{"formula": "Mo(110) slab with a p(2×1) array of O adatoms in threefold-coordinated hollows (½ monolayer)", "case": "surface Mo atom (bonded to 2 O and 10 Mo, and to O of the adsorbate; 1.1 Å below the adsorbate-free surface's top heavy atom) beside reacted Si(OEt)4 (split into C6H15O3Si (on Mo and O) and C2H5O (on Mo)), coverage 0.89 per nm²", "xc": "r2SCAN ΔSCF on r2SCAN+rVV10 geometries", "remark": "its lab check passed, but had no case like this; other products may be lower", "core-level Mo 3d5/2 binding energy (from the Fermi level, calibrated to one measured line) [eV]": 228.40, "core-level Mo 3d5/2 binding-energy shift (relative to the substrate's own line) [eV]": 0.50, "initial-state part of the Mo 3d5/2 shift (relative to the substrate's own line) [eV]": 0.64, "final-state (screening) part of the Mo 3d5/2 shift (relative to the substrate's own line) [eV]": -0.14}
{"formula": "bare W(110)", "case": "Mo atom (in C5MoO5; bonded to 5 C, and to 4 W of the surface) of reacted Mo(CO)6 (split into C5MoO5 (on W) and CO (on W)), coverage 0.88 per nm²", "xc": "PBEsol ΔSCF on r2SCAN+rVV10 geometries", "remark": "its lab check passed, but had no case like this; its calibration, in a metal, may not carry over; other products may be lower; less sure for a transition metal in a compound", "core-level Mo 3d5/2 binding energy (from the Fermi level, calibrated to one measured line) [eV]": 227.68}
{"formula": "(101)-oriented α-cristobalite SiO₂ with a single-silanol surface concentration of 4.9 × 10¹⁴ cm⁻²", "case": "Mo atom (in Cl4HMoO; bonded to O and 4 Cl, and to O of the surface) of the adsorbed product of the step O-H* + MoOCl4 → O-MoCl4(OH)*, coverage 0.61 per nm²", "xc": "HSE06 ΔSCF on r2SCAN+rVV10 geometries", "remark": "its lab check passed, but had no case like this; its calibration, in a metal, may not carry over; the product may have lower forms; less sure, as electrons probably drifted into a level that the hole pulls down; functionals disagree widely; less sure for a transition metal in a compound", "core-level Mo 3d5/2 binding energy (from the vacuum level of the adsorbate-free surface, calibrated to one measured line) [eV]": 240.25}
{"formula": "pristine β-Mo₂N(001)", "case": "surface Mo atom (bonded to 2 N; 0.4 Å below the surface's top heavy atom; one of 8 alike)", "xc": "PBEsol ΔSCF on r2SCAN+rVV10 geometries", "remark": "its lab check passed, but had no case like this; its calibration, in a metal, may not carry over", "core-level Mo 3d5/2 binding energy (from the Fermi level, calibrated to one measured line) [eV]": 228.05}